DFT results

Formula & Symmetry & Case & Theory & Remark & Result \\
\hline
amorphous In-Ga-O with In:Ga = 1:5 & - & Ga atom (bonded to 4 O; 3.86 Å from the defect) at interstitial H (charge +1; as a hydroxyl; nearest metals In at 2.4 Å, Ga at 2.5 Å, In at 2.6 Å, Ga at 3.0 Å and Ga at 3.4 Å) & r²SCAN & such values missed their lab check; a learned potential made the glass & NQCC C_Q for Ga-71 -13.7 MHz; electric-field-gradient (EFG) asymmetry η 0.41 \\
alpha-quartz silicon dioxide & - & interstitial boron atom (B$_{\mathrm{i}}$), charge state +3 & r²SCAN & - & average Bader charge of 4 O atoms 1.5 Å from the defect center -1.63 e; average Bader charge of 2 Si atoms 2.4 Å from the defect center 3.20 e; average Bader charge of 2 Si atoms 3.0 Å from the defect center 3.22 e; average Bader charge of 2 Si atoms 3.1 Å from the defect center 3.22 e; average Bader charge of 2 O atoms 3.2 Å from the defect center -1.61 e; average Bader charge of 3 O atoms 3.4 Å from the defect center -1.60 e \\
baddeleyite (zirconium oxide) & - & bismuth replacing zirconium (Bi$_{\mathrm{Zr}}$), most stable geometry for each charge state & r²SCAN & not checked against measurements & (+1/−1) defect level above the top of the valence band 1.34 eV; pressure dependence of the (+1/-1) level above E$_V$, d(E$_T$ − E$_V$)/dP 30 meV/GPa; pressure derivative of the (+1/-1) level depth below the conduction-band minimum -30 meV/GPa \\
monoclinic Al$_7$BN$_8$ & #8 & interstitial magnesium atom (Mg$_{\mathrm{i}}$), atomically ordered alloy & r²SCAN & the guest may have taken a host atom's site; may be far off, from a poor partition & Q$_{Bader}$(Mg), q = +1 1.70 e; Q$_{Bader}$(Mg), q = 0 1.70 e \\
bare Ru(0001) & - & surface Ru atom (bonded to 9 Ru, and to Cl of the adsorbate; level with the adsorbate-free surface's top heavy atom; one of 6 alike) beside reacted GaCl3 (split into ClGa (on Ru) and 2 × Cl (on Ru)), coverage 0.99 per nm² & RPBE ΔSCF on r2SCAN+rVV10 geometries & its lab check passed, but had no case like this; other products may be lower & Ru 3d5/2 core-electron binding energy (CEBE) from E$_F$ on a scale anchored to one measured line 279.76 eV; ΔE$_B$(Ru 3d5/2) relative to the substrate line -0.24 eV \\
RhTe & P63/mmc & (10-10) top surface, current along [-12-10], single crystal with fully diffuse surfaces & r2SCAN + a Boltzmann size-effect model & not checked against measurements; its bulk resistivity comes from a calculation that missed its lab check & electrical resistivity as a 5 nm thin film at 295 K 37.7 μΩ·cm; electrical resistivity as a 10 nm thin film at 295 K 32.9 μΩ·cm; electrical resistivity as a 20 nm thin film at 295 K 30.4 μΩ·cm \\
hydrolytic Si–N scission by liquid H2O in a Si(NH$_2$)$_2$F-NHSiH$_3$ cluster representing silicon nitride & - & extra explicit H2O: 2, medium: pure water, mechanism: associative & ωB97M-V/C-PCM//B3LYP-D4 & this method missed its lab check & G(INT4, adduct) − G(separated reactants) at 25 °C 21.6 kJ/mol; Gibbs free energy at 25 °C of the fifth transition structure (breaking Si–N bond) referenced to the infinitely separated reactants 36.7 kJ/mol; ΔG of the product complex vs. separated reactants (25 °C) -58.9 kJ/mol \\
gaseous Mo(CNMe) & - & name: (methyl isocyanide)molybdenum & B2GP-PLYP-D3(BJ)//ωB97X-D3(BJ) & a ground state's spin is unsure; spin-contaminated & vertical ionization energy 6.30 eV \\